formula  symmetry  system  theory  remark  surface energy [J/m²]
ScAlO3  R3c  (11-20) surface, 10.1 Å film  SCAN  doubtful: it includes the strain energy of another functional's geometry  1.8
Ag2CuSn  P21/m  (100) surface, 14.6 Å film  PBE  doubtful: it includes the strain energy of another functional's geometry  0.7
cubic KCsSe(110) slab  F-43m, no. 216  d_slab = 8.5 Å  AM05  doubtful: it includes the strain energy of another functional's geometry  0.2
half-Heusler MnNiSb(110) slab  F-43m, no. 216  d_slab = 10.3 Å  LDA  doubtful: it includes the strain energy of another functional's geometry  1.7
L10 ZnNi(110) slab  P4/mmm, no. 123  d_slab = 7.7 Å  WC  doubtful: it includes the strain energy of another functional's geometry  1.9
triclinic V2CuO6(100) slab  -  d_slab = 10.0 Å  r²SCAN+D3(BJ)  doubtful: it includes the strain energy of another functional's geometry  0.8
MoCrSi2  P21  (001) surface, 14.1 Å film  PBE  doubtful: it includes the strain energy of another functional's geometry  2.2
WC-type MoP(11-20) slab  -  d_slab = 4.8 Å  revPBE  doubtful: it includes the strain energy of another functional's geometry  2.2
trigonal Ir2Ru(0001) slab  P-3m1, no. 164  d_slab = 13.4 Å  PET-OMat-S (machine-learned potential)  -  2.0
LiCuS  P42/mmc  (101) surface, 12.7 Å film  PBEsol  -  0.3
Ga2AsSb  P3m1  (11-20) surface, 10.6 Å film  LAK  doubtful: it includes the strain energy of another functional's geometry  0.5
AgInS2  Pna21  (010) surface, 8.2 Å film  WC  doubtful: it includes the strain energy of another functional's geometry  0.4